formula & symmetry & system & method & remark & result \\
\hline
Sr$_3$CrN$_3$ & P6$_3$/m & (0001) facet, 13.1 Å film & PW91 & doubtful & mean density of states in a window of roughly ±0.2 eV centred on E$_F$ 0.224 states/eV per atom \\
rocksalt zirconium mononitride & Fm$\bar{3}$m & - & DFT-PBE & - & mean density of states in a window of roughly ±0.2 eV centred on E$_F$ 0.338 states/eV per atom; Fermi velocity averaged over the Fermi surface 10.07 10⁵ m/s \\
MgHf$_2$N$_3$I & P4/mmm & (110) facet, 9.0 Å film & DFT-PBE & - & mean density of states in a window of roughly ±0.2 eV centred on E$_F$ 0.255 states/eV per atom \\
aluminum diboride & - & (11-20) film, about 8 Å thick, with W for the outermost Al & DFT (LDA) & - & mean density of states in a window of roughly ±0.2 eV centred on E$_F$ 0.244 states/eV per atom \\